Simulation summary

Compound & Space group & Functional & Electrons per atom (filled shells, Te 5s) & Band centre from the Fermi level (filled shells, Te 5s) [eV] & Electrons per atom (filled shells, Te 5p) & Band centre from the Fermi level (filled shells, Te 5p) [eV] \\
\hline
orthorhombic Bi$_{3}$Hf$_{4}$Te & Pmmn & r2SCAN+rVV10 & 1.7 & -12.11 & 4.2 & -3.86 \\